Calculated properties

Task: estimate the harmonic transition-state theory on optB88-vdW//rev-vdW-DF2 result for Al-terminated Al3Ti(110): AlH2(N(CH3)3)* -> AlH(N(CH3)3)* + H* (remark: the same calculation in rev-vdW-DF2 missed its lab check on barriers).
Answer: log10 of the rate constant of the forward reaction in s⁻¹ at 200 °C 8.8, log10 of the rate constant of the forward reaction in s⁻¹ at 300 °C 9.6, log10 of the rate constant of the forward reaction in s⁻¹ at 400 °C 10.2 and log10(k_rev/s⁻¹) at 300 °C, per site at unit coverages 11.2

Q: What does transition-state theory on optB88-vdW//r2SCAN+rVV10 give for the reaction [C4H7O2]* + Ru(EtCp)2 → EtCp* + [C4H7O2]Ru(EtCp)* (Ru(EtCp)2 = bis(ethylcyclopentadienyl)ruthenium) at a full inhibitor layer of butanoic acid (bound by nPrCOOH → C4H7O2* + ½ H2; 6.3 per nm²), less one molecule per cell, on clean Ru(0001) (1.57 nm² cell, gas at 10 Pa) (remark: not checked against measurements; from a constrained structure, not a true saddle; with estimated vibrations)?
A: The base-10 logarithm of the unimolecular rate constant from the adsorbed state in s⁻¹ at 250 °C is -59.7.

Task: estimate the DFT (r2SCAN) result for the (N_C–V_Si) defect complex in 4H-carborundum (in its lowest form at each charge) (remark: not checked against measurements).
Answer: lowest eigenvalue of the elastic dipole tensor in charge state -2, with the Fermi level at the VBM (positive for lattice expansion) -5.4 eV, intermediate principal value of the elastic dipole tensor (positive = expansive) for charge state -2, Fermi level at the VBM 2.7 eV and highest principal component of the elastic dipole tensor, P_max (charge state -2, Fermi level at the valence band maximum, positive for expansion of the host) 6.8 eV

Q: What does DFT (r2SCAN) give for H at the coincidence interface of Rh(111) with Ta-terminated WC-type TaN(0001) (one solute atom per 1.00 nm², matched at 16:13 surface cells, rotated by 13.9°, TaN strained by 1.5% and 1.5%) (remark: this method missed its lab check; an idealized interface, with no sites tried inside the TaN; the host has moments that may be an artifact; the conductor would break within itself first)?
A: The Rice-Wang strengthening energy per solute atom (positive = strengthening, negative = embrittling), solute remaining on the Rh surface is -0.38 eV and the areal change in interface separation energy caused by the solute, solute left on the Rh surface is -0.06 J/m2.

Q: What does transition-state theory on ωB97M-V//r2SCAN+rVV10 give for the reaction [CHO2]* + HfCl4 → Cl* + [CHO2]HfCl3* at a full inhibitor layer of HCOOH (bound by HCOOH + OH* → CHO2* + H2O; 6.7 per nm²), less one molecule per cell, on amorphous HfO2 with 6.7×10¹⁴ OH/cm² (1.19 nm² cell, gas at 10 Pa) (remark: not checked against measurements; from a constrained structure, not a true saddle; one patch of a glass that a learned potential made; with estimated vibrations)?
A: The base-10 logarithm of the unimolecular rate constant from the adsorbed state in s⁻¹ at 250 °C is 10.3.

Task: estimate the scalar-relativistic r2SCAN result for an isolated system of one neutral beryllium atom and one neutral silicon atom (lowest electronic state found, spin-unrestricted).
Answer: ⟨S²⟩(R = 2 Å) 2.21

Q: What does r2SCAN+rVV10 give for tetragonal (P42/nmc) ZrO2 with Pr on 6.25% of the cation sites and compensating vacancies on 1.56% of the O sites (stress-free, one quasi-random Zr30Pr2O63 cell)?
A: The Born effective charge Z* of Pr (average) is 4.20 e, the Born effective charge Z* of Zr (average) is 5.42 e and the Born effective charge Z* of O (average) is -2.71 e.

Task: estimate the RPBE//rev-vdW-DF2 result for dissociation of adsorbed SiFI3 into SiFI2* and I* on Si-terminated NiSi2(111) (remark: the saddle is mainly another motion than the bond's breaking).
Answer: apparent activation barrier, referenced to the gas-phase reactant 0.73 eV

Q: What does HSE06-D3//r2SCAN+rVV10 give for GaMe3 adsorbed on dried amorphous SiO2, with strained, exposed Si and 1.4 free OH per nm² (coverage 0.69 per nm², intact) (remark: the same calculation in r2SCAN+rVV10 missed its lab check; one small patch, and a learned potential made the glass; the surface is metastable, as it has a lower form; at best metastable, as a reacted form is lower in r2SCAN+rVV10)?
A: The adsorption energy E_ads (negative = exothermic) is -0.78 eV.

Task: estimate the PBE0-D3(BJ)/SMD//B3LYP-D4 result for HCl-induced scission of the Si–O linkage of Si(OH)3-OH in the aqueous phase (3 further explicit waters, etchant at 1 mol/L, its parts already together, associative path) (remark: this method missed its lab check).
Answer: ΔG of the reactant complex vs. separated reactants (25 °C) 8.8 kJ mol⁻¹, free energy of TS1 with respect to the isolated reactants at 25 °C (Si–Cl formation with 2 H transfers) 58.3 kJ mol⁻¹, ΔGIM relative to the sum of the isolated reactants (adduct intermediate, T = 25 °C) 57.4 kJ mol⁻¹, free energy of the second transition state (Si–O bond breaking) relative to the isolated reactants at 25 °C 78.8 kJ mol⁻¹ and free energy of the product complex with respect to the isolated reactants at 25 °C 38.3 kJ mol⁻¹

Task: estimate the RPBE//r2SCAN+rVV10 result for the etch step (*Si)GeHF2 → *SiF + GeHF(g) (GeHF leaving) on Si(111) with one H on each top Si atom (1.15 nm² cell) (remark: r2SCAN+rVV10 missed its lab check on barriers).
Answer: activation energy 1.22 eV

Q: What does DFT (r2SCAN) give for the C54 TiSi2(001) / 6.8 O atoms per nm² / C54 TiSi2(001) junction (listed from the bottom up, close-packed rows parallel, with a the shortest axis and c the longest) (remark: an idealized interface; a lower structure may exist)?
A: The net areal charge of the O from Bader (QTAIM) partitioning is -10.7 e/nm².